Computed values

barium iridium zinc nitride Ba$_{2}$IrZnN [#123] by HSE06 → elastic stiffness c33 313.8 GPa, elastic stiffness c44 23.46 GPa, Poisson's ratio ν$_{H}$ in the Hill approximation 0.280, longitudinal wave speed c$_{L}$ in a polycrystal 3.820 km s⁻¹, polycrystalline transverse sound velocity 2.111 km s⁻¹, Debye temperature Θ$_{D}$ from the average sound velocity 238.3 K
Ta4W5 [P-3m1] by PET-OMat-S (machine-learned potential) → lowest optical-branch frequency at the BZ center (negative for an imaginary mode) 95.85 1/cm
ilmenite-type MgGeO$_{3}$ by PET-OMAD-S (machine-learned potential) → isotropic shear modulus μ (Hill approximation) 94.97 GPa, aggregate Young's modulus Y (VRH) 241.0 GPa, elastic stiffness c11 347.6 GPa, elastic stiffness c12 134.3 GPa, elastic stiffness c13 87.22 GPa, elastic stiffness c33 272.6 GPa
RbLi2F3 [Immm] by HSE06 → electron effective mass 0.56 mₑ